{"compound": "HfZrTiSiO8", "space_group": "I-4, #82", "method": "PBEsol", "lattice constant a [Å]": 4.851, "c [Å]": 10.38, "density ρ [g/cm3]": 6.442, "avg. NN distance rNN [Å]": 1.821}
{"compound": "Si5Ge3C2", "space_group": "Cm", "system": "at 3 GPa", "method": "GFN1-xTB (tight binding)", "atomic volume [A^3/atom]": 17.3}
{"compound": "Ir2Ga2Sn", "space_group": "P-3m1, #164", "method": "LDA", "formation energy from the elements [eV atom⁻¹]": -0.26}
{"compound": "Pd2Pt6Si", "space_group": "Immm, #71", "system": "-1.5% [010] uniaxial strain, lateral dimensions fixed", "method": "r2SCAN", "avg. NN distance rNN [Å]": 2.670, "shortest Si–neighbor distance in the first coordination shell [Å]": 2.662, "distance from silicon to the furthest atom in its first coordination sphere [Å]": 2.741}